InGaZnO4 (amorphous), O atom (bonded to 2 In and 1 Ga; 3.07 Å from the defect) at an O vacancy holding one H (charge -1; as H on metal; the missing O was bonded to 2 In and 1 Zn; nearest metals In at 1.9 Å, Zn at 2.2 Å, In at 2.2 Å, Ga at 3.3 Å and Ga at 3.6 Å) / HSE06 on r²SCAN geometries (remark: such values missed their lab check; a learned potential made the glass; it may ionize in a larger cell; metals trap two of the electrons, and in HSE06 such forms are almost never as stable as charge +1; includes a lasting rearrangement of the glass) / oxygen-17 quadrupolar coupling C_Q 5.33 MHz